Calculations on Y2SnTe4 (001) (space group No. 12) (20.3 Å film) with HSE06 yield a calculated smallest valence-to-conduction band gap at the same k-point of 1.210 eV.